derived from HSE06, and from the study of doping limits (r2SCAN+rVV10, against HSE06's band edges) gives trigonal Sb₂Se₅Sn₂ (P3̄m1, trigonal) a span between the two doping limits of 0.08 eV.

DFT (r2SCAN) predicts that a Sᵢ center in cubic TiW₃ (Fm3̄m, cubic) has a binding energy of one added S atom of -1.94 eV, a volume that one added S atom takes up of 18.1 Å³ and a change of the cell's net moment with one S atom added of 0.00 μB.

hybrid DFT (HSE06) gives Ca3Al2P4 (C2/c) a calculated band gap of 1.92 eV.

DFT (r2SCAN) predicts that trigonal GeSb₆Ti₁₀ (P3̄1m, trigonal) has a mean energy of a set of vacancies of 1.15 eV.

DFT (r2SCAN) predicts that the (102) surface plane of orthorhombic RhSiTi (Pnma, orthorhombic) has a surface energy of 2.42 J/m².

hybrid DFT (HSE06) predicts that monoclinic Ga₁₆O₃₂OsSn₇ (Cm, monoclinic) has a calculated band gap of 1.79 eV.

r2SCAN+rVV10 predicts that interstitial O in HgCd4Te5 (R3m) has a binding energy of one added O atom of 0.32 eV, a volume that one added O atom takes up of 10.0 Å³ and a change of the cell's net moment with one O atom added of 0.00 μB.

DFT (r2SCAN) predicts that an isolated Au solute atom in tetragonal Ru₃Si (P4/mmm, tetragonal) has a heat of solution of Au of 0.80 eV, a heat of solution of Au at saturation of 0.80 eV and a change of volume by one atom of Au of 4.0 Å³.

DFT (r2SCAN) predicts that LaEu4O5 (I4/mmm) (remark: the magnetic order is undecided) has a net magnetic moment of 0.00 μB per atom.

the study of a defect (r2SCAN, against HSE06's band edges) gives a Nᵢ center in wurtzite SZn a defect's formation energy in mid-gap, under the growth that favours it of 4.50 eV and an interstitial's formation energy in mid-gap, from its element of 3.47 eV.

DFT (r2SCAN) predicts that the (101) surface plane of tetragonal Ca₄Hg₃Sb (I4/mmm, tetragonal) has a surface energy of 0.74 J/m².

hybrid DFT (HSE06) gives monoclinic AgInMo₂O₈ (P2/c, monoclinic) (elements: metals) an energy of the cheapest swap of two unlike atoms of 1.32 eV.

DFT (r2SCAN) predicts that YZr4N4 (I4/m) has a net magnetic moment of 0.00 μB per atom.

DFT (r2SCAN) predicts that the (112̄2) surface plane of Nowotny phase NNb₅Si₃ has a work function of 4.16 eV.

DFT (r2SCAN) predicts that trigonal B₁₈CoW₅ (P3m1, trigonal) has a shear modulus of 197 GPa and a Young's modulus of 479 GPa.

the study of adsorption in HSE06 (starting from r2SCAN's structures) gives the (001) surface plane of orthorhombic Nb₃Pd (Cmmm, orthorhombic) an adsorption energy of O by HSE06 of -2.028 eV.

DFT (r2SCAN) predicts that the (112) surface plane of tetragonal Ga₂LaMg₆ (P4/mmm, tetragonal) has a work function of 3.83 eV.

DFT (r2SCAN) gives the (210) surface plane of orthorhombic Rh₄ScSi₂ (Pnma, orthorhombic) a surface energy of 1.99 J/m².

RPBE gives cubic Al₂NNb₃ (P4₁32, cubic) an adsorption energy of O by RPBE of -2.478 eV.

r2SCAN+rVV10 predicts that cubic As₁₂BaRh₄ (Im3̄, cubic) has a shear modulus of 72 GPa and a Young's modulus of 181 GPa.

DFT (r2SCAN) gives β-AgMgSb a bulk modulus of 62 GPa.

hybrid DFT (HSE06) gives monoclinic CdMn₁₅Sb₁₆Sr₈ (Cm, monoclinic) a calculated band gap of 0.83 eV.

DFT (r2SCAN) predicts that CaGaN (P4/nmm) (elements: metals) has an energy of the cheapest swap of two unlike atoms of 2.94 eV.

DFT (r2SCAN) predicts that the (001) surface plane of orthorhombic AlCeCu₄ (Cmmm, orthorhombic) has a surface energy of 1.52 J/m².

hybrid DFT (HSE06) predicts that orthorhombic AgC₂LaO₆ (Pmc2₁, orthorhombic) has a volume of 13.6 Å³ per atom.

HSE06 with spin-orbit coupling gives CuIn3As2Se2 (P-4m2) a calculated band gap of 0.38 eV.

DFT (r2SCAN) gives orthorhombic Co₂Hf₂In₅Zr₂ (Pbam, orthorhombic) a formation energy of -0.30 eV per atom.

DFT (r2SCAN) gives a Cᵢ center in hexagonal CrN₂ (P6₃/mmc, hexagonal) (remark: with the framework broken) a binding energy of one added C atom of -6.73 eV.

DFT (r2SCAN) gives a Bᵢ center in orthorhombic Co₂Si a binding energy of one added B atom of -1.30 eV, a volume that one added B atom takes up of 8.8 Å³ and a change of the cell's net moment with one B atom added of -1.11 μB.

r2SCAN+rVV10 gives SrPd2Bi2 (P21/m) a bulk modulus of 75 GPa.

r2SCANh predicts that rhombohedral S₃₂Ti₁₅W (R3̄m, rhombohedral) (remark: the magnetic order is undecided) has a net magnetic moment of 0.02 μB per atom.

the study of a defect (r2SCAN+rVV10, against HSE06's band edges) gives an As_S center in orthorhombic Hg₂MgS₃ (Imm2, orthorhombic) a defect's formation energy in mid-gap, under the growth that favours it of 1.41 eV.